{"formula": "zinc blende GaN doped with 50% Sc on the cation sites", "case": "fully relaxed, single Ga24Sc24N48 SQS", "xc": "r2SCAN+rVV10", "remark": "not checked against measurements", "total energy difference with respect to the wurtzite phase [meV per formula unit]": 98.7}
{"formula": "AlCl3 adsorbed on bare Ru(10-10)", "case": "coverage 1.09 per nm², intact", "xc": "r2SCAN+rVV10", "closest bonding distance of adsorbate Al to surface Ru [angstrom]": 2.42, "closest bonding distance of adsorbate Cl to surface Ru [angstrom]": 2.52, "maximum adsorption-induced Al–Cl bond length change [angstrom]": 0.191}
{"formula": "a-Si3N4 slab terminated by NH2 (4.3 nm⁻²) and NH (4.3 nm⁻²)", "case": "reaction N-H* + MoO2Cl2 → N-MoO2Cl* + HCl at a full inhibitor layer of phenol (bound by phenol → C6H5O* + H*; 1.7 per nm²), less one molecule per cell,, cell footprint 1.16 nm²", "xc": "r2SCAN+rVV10", "remark": "one patch of a glass that a learned potential made; the slab has a lower form", "Bader net atomic charge of the reacting N at the saddle point [e]": -1.56, "Bader net atomic charge of the reacting H at the saddle point [e]": 0.47, "Bader net atomic charge of the reacting Mo at the saddle point [e]": 2.51, "Bader net atomic charge of the reacting Cl at the saddle point [e]": -0.74}
{"formula": "*Al(CH3CH(CH2)CH3)3Cl → *Al(CH3CH(CH2)CH3)2Cl + *CH3CH(CH2)CH3 on NiAl(110) (Al/Ni termination)", "xc": "optB88-vdW//rev-vdW-DF2", "remark": "the same calculation in rev-vdW-DF2 missed its lab check; only an estimate, as no saddle converged", "barrier height from the adsorbed reactant to the transition state [eV]": 0.48}